First-principles data

We ran r2SCAN-L on a sheet of Pt4S3Se5 [Pm] (1 layer) (remark: doubtful: it includes the strain energy of another functional's geometry) and found that its ΔH_f is -0.38 eV/atom. When the As_Sn defect (site 2 of 2) in Cu5AuSn2 [#38] (12.5% As) is calculated with BLYP, the DOS within ~0.4 eV of E_F is 0.268 states/eV per atom.